First-principles data

## FeScTe$_3$ in Pm$\bar{3}$m, #221
DFT (LDA) results
remark: doubtful
net magnetic moment μ: 0.3 Bohr magnetons per atom

## VSeTe, sheet
DFT-PBE results
net magnetic moment μ: 0.3 Bohr magnetons per atom

## FeBi$_2$ScO$_6$ in R3, #146, +1.5% uniaxial deformation along [0001], cell otherwise fixed
DFT-PBE results
remark: not the ground state
net magnetic moment μ: 0.5 Bohr magnetons per atom

## ReMoS$_4$ in P$\bar{6}$m2, #187
rev-vdW-DF2 results
net magnetic moment μ: 0.1 Bohr magnetons per atom

## PbCr$_2$GeI$_2$, atomically thin sheet, biaxial in-plane strain ε = +1%
DFT-PBE results
net magnetic moment μ: 1.4 Bohr magnetons per atom

## mawbyite (H$_2$PbFe$_2$As$_2$O$_{10}$), AFM stacking of FM (110) layers
HSEsol results
net magnetic moment μ: 0.0 Bohr magnetons per atom

## ZnNiCaF$_6$ in P$\bar{3}$1c, #163
PBE+U results
net magnetic moment μ: 0.2 Bohr magnetons per atom

## Ni$_2$BaPAs in P4mm, #99, AFM stacking of FM (110) layers
DFT-PBE results
net magnetic moment μ: 0.0 Bohr magnetons per atom

## Cr$_4$FeMgO$_8$ in Imm2, #44, +1.5% [100] uniaxial strain
DFT-r2SCAN results
net magnetic moment μ: 0.3 Bohr magnetons per atom

## CrTiNa$_4$O$_6$ in C2/c, #15
DFT-r2SCAN results
net magnetic moment μ: 0.2 Bohr magnetons per atom

## H$_{12}$CuSnN$_2$O$_6$ in P$\bar{1}$, #2, (100) in-plane biaxial strain of +3%, no out-of-plane cell relaxation
PBEsol+D3 results
net magnetic moment μ: 0.0 Bohr magnetons per atom

## CoNaF$_4$ in Pbcn, #60
DFT-r2SCAN results
net magnetic moment μ: 0.0 Bohr magnetons per atom

## CrZnKF$_6$ in Imma, #74
PBE+U results
net magnetic moment μ: 0.3 Bohr magnetons per atom

## GaNiMn$_2$N in P4/mmm, #123, applied [001]–[100] shear of +5.4%
DFT-PBEsol results
net magnetic moment μ: 0.7 Bohr magnetons per atom

## Co2Ge in Pnma
revPBE results
net magnetic moment μ: 0.4 Bohr magnetons per atom

## MoV3Se8 in C2/m
DFT-r2SCAN results
net magnetic moment μ: 0.4 Bohr magnetons per atom